TlAu3Rb2 (space group Pmma, orthorhombic) by HSE => calculated band gap with spin-orbit coupling 0.00 eV
Y4CTe2S (space group P2/m, monoclinic) by r²SCAN => calculated band gap with spin-orbit coupling 0.00 eV
Cu2Ni2Sr3Sb4 (space group P-3m1, trigonal) by HSE => calculated band gap with spin-orbit coupling 0.00 eV
Ca4SbAsN (space group Cmcm, orthorhombic) by HSE => calculated band gap with spin-orbit coupling 0.00 eV
SnMgN (space group C2/m, monoclinic) by HSE => calculated band gap with spin-orbit coupling 0.00 eV
Ta2Nb10RhAu3 (space group Pmmm) by r²SCAN => calculated band gap with spin-orbit coupling 0.00 eV
BaMgSn2 (space group Pnma) by r²SCAN => calculated band gap with spin-orbit coupling 0.00 eV
Cu2IrY2 (space group C2/c, monoclinic) by r²SCAN => calculated band gap with spin-orbit coupling 0.00 eV
FeWTi2 (space group P4/mmm, tetragonal) by r²SCAN => calculated band gap with spin-orbit coupling 0.00 eV
ThYCs2S4 (space group P2/m, monoclinic) by r2SCAN+rVV10 => calculated band gap with spin-orbit coupling 0.00 eV
PtYAsO (space group P4/nmm, tetragonal) by r²SCAN => calculated band gap with spin-orbit coupling 0.00 eV
CaHfIr (space group P4/nmm) by r²SCAN => calculated band gap with spin-orbit coupling 0.00 eV
AcSiBr (space group R-3m, rhombohedral) by r2SCAN+rVV10 => calculated band gap with spin-orbit coupling 0.00 eV
BaPtBi (space group P63/mmc) by r2SCAN+rVV10 => calculated band gap with spin-orbit coupling 0.00 eV
CaCu2Sn (space group P63/mmc) by r²SCAN => calculated band gap with spin-orbit coupling 0.00 eV
HgTcF5 (space group C2/c) by r²SCAN => calculated band gap with spin-orbit coupling 0.00 eV